Relaxed structures from a DFT study of atomic I adsorbed on Ru(0001) precovered with 1.3 dmpd per nm²

They can include metastable forms and reference structures, such as a clean host or a free molecule. Learned potentials proposed many of the starting structures, and made any amorphous part.

A slab (C14H22IRu100), relaxed in rev-vdW-DF2 with the first 50 atoms held:
137
Lattice="13.5531 0 0 -6.7765 11.7373 0 0 0 25" pbc="T T F"
Ru 0 1.565 6
Ru 2.711 1.565 6
Ru 5.421 1.565 6
Ru 8.132 1.565 6
Ru 10.842 1.565 6
Ru -1.355 3.912 6
Ru 1.355 3.912 6
Ru 4.066 3.912 6
Ru 6.777 3.912 6
Ru 9.487 3.912 6
Ru -2.711 6.26 6
Ru 0 6.26 6
Ru 2.711 6.26 6
Ru 5.421 6.26 6
Ru 8.132 6.26 6
Ru -4.066 8.607 6
Ru -1.355 8.607 6
Ru 1.355 8.607 6
Ru 4.066 8.607 6
Ru 6.776 8.607 6
Ru -5.421 10.955 6
Ru -2.711 10.955 6
Ru 0 10.955 6
Ru 2.711 10.955 6
Ru 5.421 10.955 6
Ru 1.355 0.782 8.138
Ru 4.066 0.782 8.138
Ru 6.777 0.782 8.138
Ru 9.487 0.782 8.138
Ru 12.198 0.782 8.138
Ru 0 3.13 8.138
Ru 2.711 3.13 8.138
Ru 5.421 3.13 8.138
Ru 8.132 3.13 8.138
Ru 10.843 3.13 8.138
Ru -1.355 5.477 8.138
Ru 1.355 5.477 8.138
Ru 4.066 5.477 8.138
Ru 6.777 5.477 8.138
Ru 9.487 5.477 8.138
Ru -2.711 7.825 8.138
Ru 0 7.825 8.138
Ru 2.711 7.825 8.138
Ru 5.421 7.825 8.138
Ru 8.132 7.825 8.138
Ru -4.066 10.172 8.138
Ru -1.355 10.172 8.138
Ru 1.355 10.172 8.138
Ru 4.066 10.172 8.138
Ru 6.777 10.172 8.138
Ru 5.426 1.557 10.233
Ru 1.35 3.91 10.246
Ru 1.35 8.601 10.225
Ru 5.422 10.95 10.248
Ru 0.002 1.574 10.281
Ru 2.714 1.578 10.282
Ru 8.127 1.569 10.274
Ru 10.842 1.564 10.287
Ru -1.356 3.912 10.274
Ru 4.074 3.907 10.264
Ru 6.771 3.911 10.265
Ru 9.485 3.914 10.278
Ru -2.718 6.261 10.258
Ru -0.006 6.27 10.283
Ru 2.717 6.251 10.289
Ru 5.421 6.265 10.278
Ru 8.13 6.257 10.283
Ru -4.067 8.614 10.272
Ru -1.348 8.614 10.275
Ru 4.067 8.623 10.28
Ru 6.776 8.615 10.282
Ru 2.707 10.947 10.264
Ru -5.418 10.958 10.281
Ru -2.717 10.951 10.277
Ru 0.007 10.956 10.28
Ru 1.384 0.76 12.321
Ru 4.065 0.758 12.349
Ru 6.787 0.798 12.331
Ru 9.462 0.826 12.345
Ru 8.156 3.134 12.325
Ru 10.845 3.093 12.325
Ru -1.37 5.494 12.333
Ru 1.335 5.49 12.345
Ru 4.093 5.514 12.345
Ru 6.788 5.497 12.327
Ru 0.015 7.843 12.333
Ru 2.723 7.808 12.338
Ru 5.438 7.78 12.333
Ru 8.099 7.846 12.324
Ru -4.069 10.186 12.333
Ru -1.377 10.177 12.32
Ru 12.22 0.817 12.365
Ru -0.037 3.116 12.357
Ru 5.451 3.135 12.423
Ru 9.462 5.462 12.364
Ru -2.711 7.861 12.357
Ru 1.328 10.182 12.432
Ru 6.822 10.159 12.368
Ru 2.672 3.135 12.469
Ru 4.108 10.169 12.469
C 1.337 3.977 14.083
C 1.527 8.766 14.126
C 5.429 10.991 14.09
C 5.244 1.78 14.162
H 12.165 0.371 14.341
H 4.333 1.112 14.299
H 1.368 5.108 14.304
H 2.44 8.093 14.27
C 3.788 3.833 14.354
H 6.419 10.59 14.445
C 2.988 10.813 14.376
H 9.723 0.185 14.523
C 5.093 3.184 14.534
H 0.355 3.586 14.46
H 3.826 4.948 14.484
C 1.684 10.159 14.547
H 6.119 1.273 14.602
C 2.492 3.223 14.586
I -2.725 6.271 14.584
H 0.648 8.246 14.564
C 4.288 10.208 14.584
H 1.427 1.448 15.209
H 5.4 8.454 15.184
H 7.109 3.431 15.285
H 6.141 4.923 15.279
H -0.321 10.445 15.325
H 7.551 0.109 15.535
C 6.098 3.834 15.451
C 4.566 9.08 15.543
C 0.716 10.747 15.541
C 2.232 2.111 15.57
H 3.698 8.431 15.714
H 3.116 1.497 15.776
H 1.904 2.552 16.529
H 5.821 3.666 16.509
H 4.858 9.505 16.521
H 0.97 10.41 16.564

A slab (C14H22IRu100), relaxed in rev-vdW-DF2 with the first 50 atoms held:
137
Lattice="13.5531 0 0 -6.7765 11.7373 0 0 0 25" pbc="T T F"
Ru 0 1.565 6
Ru 2.711 1.565 6
Ru 5.421 1.565 6
Ru 8.132 1.565 6
Ru 10.842 1.565 6
Ru -1.355 3.912 6
Ru 1.355 3.912 6
Ru 4.066 3.912 6
Ru 6.777 3.912 6
Ru 9.487 3.912 6
Ru -2.711 6.26 6
Ru 0 6.26 6
Ru 2.711 6.26 6
Ru 5.421 6.26 6
Ru 8.132 6.26 6
Ru -4.066 8.607 6
Ru -1.355 8.607 6
Ru 1.355 8.607 6
Ru 4.066 8.607 6
Ru 6.776 8.607 6
Ru -5.421 10.955 6
Ru -2.711 10.955 6
Ru 0 10.955 6
Ru 2.711 10.955 6
Ru 5.421 10.955 6
Ru 1.355 0.782 8.138
Ru 4.066 0.782 8.138
Ru 6.777 0.782 8.138
Ru 9.487 0.782 8.138
Ru 12.198 0.782 8.138
Ru 0 3.13 8.138
Ru 2.711 3.13 8.138
Ru 5.421 3.13 8.138
Ru 8.132 3.13 8.138
Ru 10.843 3.13 8.138
Ru -1.355 5.477 8.138
Ru 1.355 5.477 8.138
Ru 4.066 5.477 8.138
Ru 6.777 5.477 8.138
Ru 9.487 5.477 8.138
Ru -2.711 7.825 8.138
Ru 0 7.825 8.138
Ru 2.711 7.825 8.138
Ru 5.421 7.825 8.138
Ru 8.132 7.825 8.138
Ru -4.066 10.172 8.138
Ru -1.355 10.172 8.138
Ru 1.355 10.172 8.138
Ru 4.066 10.172 8.138
Ru 6.777 10.172 8.138
Ru -5.427 10.953 10.249
Ru 0.008 1.565 10.267
Ru 2.714 1.562 10.274
Ru 5.423 1.56 10.275
Ru 8.127 1.569 10.291
Ru 10.844 1.568 10.268
Ru -1.36 3.925 10.267
Ru 1.359 3.903 10.271
Ru 4.061 3.906 10.278
Ru 6.783 3.91 10.258
Ru 9.477 3.918 10.284
Ru -2.707 6.262 10.27
Ru 0 6.256 10.277
Ru 2.71 6.26 10.28
Ru 5.417 6.26 10.273
Ru 8.124 6.263 10.274
Ru -4.064 8.603 10.274
Ru -1.362 8.613 10.278
Ru 1.357 8.615 10.277
Ru 4.069 8.613 10.28
Ru 6.777 8.607 10.29
Ru -2.704 10.957 10.276
Ru 0.001 10.955 10.277
Ru 2.713 10.961 10.266
Ru 5.429 10.959 10.272
Ru 6.781 0.771 12.341
Ru 9.456 0.775 12.333
Ru 2.697 3.14 12.324
Ru 10.837 3.137 12.333
Ru -0.014 3.158 12.343
Ru -1.354 5.467 12.329
Ru 1.363 5.453 12.348
Ru -2.701 7.849 12.337
Ru -0.01 7.835 12.349
Ru 5.413 7.875 12.329
Ru 6.756 10.14 12.346
Ru -1.325 10.166 12.332
Ru 1.362 10.214 12.336
Ru 4.056 10.171 12.329
Ru 1.399 0.798 12.434
Ru 4.106 0.768 12.36
Ru 12.173 0.8 12.411
Ru 5.388 3.119 12.36
Ru 8.146 3.091 12.354
Ru 4.065 5.439 12.355
Ru 6.738 5.508 12.431
Ru 9.522 5.494 12.429
Ru 2.729 7.846 12.352
Ru 8.134 7.861 12.352
Ru -4.022 10.184 12.355
C 5.424 4.636 14.139
C -4.087 11.644 14.13
C -1.217 2.146 14.183
C 9.337 6.908 14.159
C 0.22 0.079 14.348
H -0.311 2.81 14.319
H 8.424 7.577 14.289
H 5.51 3.525 14.376
C 7.888 4.843 14.368
H -4.151 10.525 14.356
C 12.48 0.737 14.534
H 7.933 3.734 14.518
H 6.958 10.702 14.483
H 3.646 0.285 14.555
C 1.519 0.686 14.56
H 11.459 2.646 14.626
H 4.463 5.002 14.567
C 6.584 5.442 14.555
C 9.179 5.511 14.554
I 1.359 7.042 14.594
H -3.346 7.424 14.612
H 5.487 7.218 15.135
H 10.446 0.48 15.232
H 2.601 2.449 15.189
H 4.641 10.726 15.238
H -2.357 5.198 15.293
C 11.454 0.077 15.418
C 1.778 1.804 15.541
H 10.082 3.817 15.54
C 10.158 4.915 15.532
C 6.307 6.58 15.508
H 0.905 2.437 15.731
H 7.178 7.217 15.696
H 11.705 0.238 16.484
H 2.084 1.364 16.508
H 5.99 6.159 16.481
H 9.931 5.268 16.556

A slab (C14H22IRu100), relaxed in rev-vdW-DF2 with the first 50 atoms held:
137
Lattice="13.5531 0 0 -6.7765 11.7373 0 0 0 25" pbc="T T F"
Ru 0 1.565 6
Ru 2.711 1.565 6
Ru 5.421 1.565 6
Ru 8.132 1.565 6
Ru 10.842 1.565 6
Ru -1.355 3.912 6
Ru 1.355 3.912 6
Ru 4.066 3.912 6
Ru 6.777 3.912 6
Ru 9.487 3.912 6
Ru -2.711 6.26 6
Ru 0 6.26 6
Ru 2.711 6.26 6
Ru 5.421 6.26 6
Ru 8.132 6.26 6
Ru -4.066 8.607 6
Ru -1.355 8.607 6
Ru 1.355 8.607 6
Ru 4.066 8.607 6
Ru 6.776 8.607 6
Ru -5.421 10.955 6
Ru -2.711 10.955 6
Ru 0 10.955 6
Ru 2.711 10.955 6
Ru 5.421 10.955 6
Ru 1.355 0.782 8.138
Ru 4.066 0.782 8.138
Ru 6.777 0.782 8.138
Ru 9.487 0.782 8.138
Ru 12.198 0.782 8.138
Ru 0 3.13 8.138
Ru 2.711 3.13 8.138
Ru 5.421 3.13 8.138
Ru 8.132 3.13 8.138
Ru 10.843 3.13 8.138
Ru -1.355 5.477 8.138
Ru 1.355 5.477 8.138
Ru 4.066 5.477 8.138
Ru 6.777 5.477 8.138
Ru 9.487 5.477 8.138
Ru -2.711 7.825 8.138
Ru 0 7.825 8.138
Ru 2.711 7.825 8.138
Ru 5.421 7.825 8.138
Ru 8.132 7.825 8.138
Ru -4.066 10.172 8.138
Ru -1.355 10.172 8.138
Ru 1.355 10.172 8.138
Ru 4.066 10.172 8.138
Ru 6.777 10.172 8.138
Ru 5.422 1.555 10.23
Ru 1.356 3.912 10.241
Ru 4.063 8.602 10.227
Ru -0.003 1.572 10.29
Ru 2.717 1.581 10.294
Ru 8.128 1.564 10.278
Ru 10.843 1.568 10.272
Ru -1.354 3.912 10.278
Ru 4.069 3.905 10.265
Ru 6.773 3.913 10.263
Ru 9.489 3.91 10.278
Ru -2.711 6.26 10.26
Ru -0.003 6.267 10.273
Ru 2.711 6.261 10.298
Ru 5.426 6.254 10.279
Ru 8.129 6.258 10.283
Ru -4.066 8.618 10.281
Ru -1.352 8.613 10.274
Ru 1.357 8.607 10.271
Ru 6.77 8.617 10.287
Ru 5.411 10.945 10.266
Ru -5.417 10.954 10.252
Ru -2.711 10.951 10.28
Ru -0.002 10.957 10.285
Ru 2.718 10.952 10.266
Ru 1.366 0.774 12.34
Ru 4.1 0.783 12.345
Ru 6.806 0.767 12.342
Ru 9.47 0.808 12.325
Ru 12.175 0.818 12.343
Ru 8.157 3.132 12.321
Ru 10.848 3.084 12.331
Ru -1.368 5.485 12.336
Ru 4.086 5.488 12.349
Ru 6.794 5.495 12.323
Ru 2.685 7.829 12.344
Ru 5.43 7.792 12.347
Ru 8.107 7.8 12.318
Ru 0.036 7.859 12.327
Ru -1.351 10.154 12.333
Ru 1.326 10.195 12.323
Ru -0.029 3.119 12.357
Ru 5.464 3.137 12.419
Ru 1.34 5.527 12.355
Ru 9.466 5.461 12.364
Ru -2.707 7.847 12.356
Ru -4.026 10.175 12.358
Ru 4.04 10.179 12.42
Ru 2.673 3.126 12.484
Ru 6.813 10.161 12.47
C 1.363 4.049 14.084
C 4.181 8.784 14.145
C -5.444 10.956 14.098
C 5.271 1.828 14.189
H 1.289 0.338 14.311
H 4.355 1.167 14.311
C 3.825 3.901 14.29
H 1.379 5.191 14.286
H 5.08 8.104 14.294
H 3.88 5.03 14.403
C 5.66 10.819 14.371
H 12.408 0.193 14.511
C 5.122 3.242 14.522
H 0.39 3.656 14.477
C 4.348 10.183 14.536
H -4.461 10.56 14.469
H 6.141 1.32 14.643
C 2.527 3.325 14.606
I -2.705 6.255 14.589
H 3.289 8.282 14.574
C 6.952 10.195 14.589
H 6.184 4.992 15.219
H 8.041 8.431 15.207
H 10.088 0.191 15.281
H 7.127 3.485 15.299
H 2.33 10.442 15.27
C 6.121 3.91 15.432
C 3.342 10.838 15.447
C 7.21 9.067 15.555
H 3.051 1.514 15.732
H 1.312 1.917 15.698
C 2.328 2.34 15.729
H 6.336 8.428 15.723
H 5.824 3.787 16.491
H 7.499 9.493 16.534
H 3.608 10.661 16.507
H 2.434 2.871 16.692

A slab (C14H22IRu100), relaxed in rev-vdW-DF2 with the first 50 atoms held:
137
Lattice="13.5531 0 0 -6.7765 11.7373 0 0 0 25" pbc="T T F"
Ru 0 1.565 6
Ru 2.711 1.565 6
Ru 5.421 1.565 6
Ru 8.132 1.565 6
Ru 10.842 1.565 6
Ru -1.355 3.912 6
Ru 1.355 3.912 6
Ru 4.066 3.912 6
Ru 6.777 3.912 6
Ru 9.487 3.912 6
Ru -2.711 6.26 6
Ru 0 6.26 6
Ru 2.711 6.26 6
Ru 5.421 6.26 6
Ru 8.132 6.26 6
Ru -4.066 8.607 6
Ru -1.355 8.607 6
Ru 1.355 8.607 6
Ru 4.066 8.607 6
Ru 6.776 8.607 6
Ru -5.421 10.955 6
Ru -2.711 10.955 6
Ru 0 10.955 6
Ru 2.711 10.955 6
Ru 5.421 10.955 6
Ru 1.355 0.782 8.138
Ru 4.066 0.782 8.138
Ru 6.777 0.782 8.138
Ru 9.487 0.782 8.138
Ru 12.198 0.782 8.138
Ru 0 3.13 8.138
Ru 2.711 3.13 8.138
Ru 5.421 3.13 8.138
Ru 8.132 3.13 8.138
Ru 10.843 3.13 8.138
Ru -1.355 5.477 8.138
Ru 1.355 5.477 8.138
Ru 4.066 5.477 8.138
Ru 6.777 5.477 8.138
Ru 9.487 5.477 8.138
Ru -2.711 7.825 8.138
Ru 0 7.825 8.138
Ru 2.711 7.825 8.138
Ru 5.421 7.825 8.138
Ru 8.132 7.825 8.138
Ru -4.066 10.172 8.138
Ru -1.355 10.172 8.138
Ru 1.355 10.172 8.138
Ru 4.066 10.172 8.138
Ru 6.777 10.172 8.138
Ru 2.719 1.568 10.228
Ru -4.06 8.605 10.247
Ru 0.001 1.556 10.276
Ru 5.43 1.567 10.278
Ru 8.128 1.57 10.271
Ru 10.838 1.569 10.279
Ru -1.361 3.913 10.292
Ru 1.354 3.907 10.277
Ru 4.062 3.914 10.284
Ru 6.774 3.915 10.275
Ru 9.491 3.907 10.253
Ru -2.701 6.259 10.276
Ru -0.002 6.255 10.271
Ru 2.705 6.255 10.272
Ru 5.418 6.256 10.27
Ru 8.133 6.256 10.267
Ru -1.361 8.597 10.278
Ru 1.353 8.601 10.288
Ru 4.064 8.599 10.266
Ru 6.78 8.607 10.281
Ru -0.004 10.947 10.28
Ru -5.419 10.963 10.266
Ru -2.721 10.95 10.274
Ru 2.716 10.952 10.277
Ru 5.412 10.96 10.27
Ru 6.752 0.746 12.349
Ru 4.09 0.785 12.339
Ru 12.198 0.783 12.327
Ru -0.033 3.134 12.329
Ru 5.396 3.144 12.324
Ru 4.059 5.425 12.323
Ru -1.337 5.479 12.341
Ru 1.342 5.465 12.334
Ru 9.486 5.472 12.342
Ru -0.012 7.817 12.335
Ru 5.441 7.804 12.342
Ru 8.129 7.819 12.343
Ru -1.337 10.157 12.322
Ru 1.316 10.153 12.335
Ru 6.763 10.199 12.33
Ru 1.34 0.798 12.427
Ru 9.486 0.751 12.425
Ru 10.886 3.131 12.353
Ru 2.707 3.156 12.352
Ru 8.083 3.152 12.435
Ru 6.782 5.497 12.35
Ru -2.674 7.792 12.359
Ru 2.689 7.797 12.357
Ru 4.099 10.162 12.356
Ru -4.037 10.138 12.48
C 2.67 1.355 14.123
C 8.178 4.741 14.126
C -4.09 8.583 14.103
C 8.195 0.217 14.172
H 7.153 0.662 14.294
H 3.717 0.909 14.259
C 9.231 2.517 14.34
H 8.463 8.073 14.332
H 9.189 5.218 14.352
C -5.142 10.794 14.374
C 1.553 0.513 14.545
H 10.214 3.04 14.485
H 7.379 5.397 14.545
H -3.261 7.917 14.462
H 7.426 10.281 14.521
C 9.314 1.071 14.554
H 2.675 2.373 14.566
C 8.062 3.34 14.556
I 4.068 8.493 14.594
C -3.973 9.963 14.592
H 1.417 10.947 14.633
H 5.982 3.39 15.148
H -1.903 9.851 15.196
H 0.304 2.107 15.316
H 3.809 11.282 15.433
H 13.161 0.468 15.452
C 0.538 1.05 15.517
H 11.246 1.202 15.477
C 6.949 3.006 15.518
C -2.854 10.29 15.545
C 10.329 0.603 15.561
H 6.843 1.932 15.707
H -2.707 11.368 15.684
H 7.156 3.495 16.488
H -3.084 9.856 16.535
H 9.929 0.745 16.584
H 0.918 0.965 16.553
